| Compound | Space group | Case | Theory | Result | expt. |
|---|---|---|---|---|---|
| Au3NbS3Se | No. 160 | at the lattice parameters of Ag3NbS3Se | r2SCAN | calculated smallest direct gap 1.345 eV | - |
| CaEuFe4Si4 | No. 65 | biaxial ε∥ = -2%, (010) plane | PBEsol | lattice constant a 5.418 Å; lattice constant b 10.05 Å; lattice constant c 5.415 Å; density 5.942 g/cm³; mean distance to the nearest neighbour 2.408 Å; shortest distance from Fe to its first shell of neighbours 2.259 Å | - |
| CaO3Zn2 | No. 71 | external pressure of 10 GPa | rigid-ion Morse (force field) | volume 10 Å³/atom | - |
| AgGe2Li | No. 187 | - | r2SCAN | calculated band gap 0.0 eV | - |
| Hf4Mo | No. 166 | at the lattice parameters of Ta4Mo | PBEsol+DMFT | calculated band gap 0.0 eV | - |
| C6H11NO2 | No. 33 | external pressure of 4 GPa | r²SCAN+D3(BJ) | lattice constant a 10.40 Å; lattice constant b 5.876 Å; lattice constant c 8.845 Å; density 1.587 g/cm³; mean distance to the nearest neighbour 1.107 Å; shortest distance from O to its first shell of neighbours 1.255 Å | - |
| AlCoV | No. 107 | at the lattice parameters of CoFeAl | PBEsol | density of states within about 0.2 eV of the Fermi level 0.915 states/eV per atom; mean Fermi velocity 2.532 10⁵ m/s | - |
| Ag6Si | No. 123 | - | HSE06 | energy of formation 0.1 eV/atom | - |
| Al2Se2Te | No. 1 | - | PBEsol | energy of formation -0.7 eV/atom | - |
| As2In4NP | No. 156 | external pressure of 1 GPa | r²SCAN+D3(BJ) | density of states within about 0.2 eV of the Fermi level 0.079 states/eV per atom | - |
| BiNiSbSn | No. 6 | - | PBEsol | energy of formation 0.2 eV/atom | - |
| AlMn2Ni3S8 | No. 166 | - | r2SCAN | volume 17 Å³/atom | - |
| VMn2Ge | P4/mmm | +1.2% biaxial strain in the (100) plane | PBEsol+DMFT | largest lasting moment of a d shell in the paramagnet 0.570 μB; largest instantaneous moment of a d shell 1.992 μB; mass enhancement of the quasiparticles 1.709 | - |
| Mo2NbO8V | No. 10 | biaxial ε∥ = +0.5%, (100) plane | r2SCAN | lattice constant a 4.797 Å; lattice constant b 2.812 Å; lattice constant c 9.692 Å; density 5.891 g/cm³; mean distance to the nearest neighbour 1.960 Å; shortest distance from O to its first shell of neighbours 1.921 Å | - |
| wurtzite ZnSe | P63mc | -3% uniaxial strain along [11-20] | PBEsol | hole mass (harmonic mean over directions) 0.257 m_e; energy relative to the unstrained cell 5.131 meV/atom; uniaxial stress, positive in tension -2.474 GPa | unstrained ZnSe (zincblende, F-43m): hole mass = 0.6 m_e (300 K) |
| Ba2Bi2Pb | No. 36 | - | r2SCAN | volume 42 Å³/atom | - |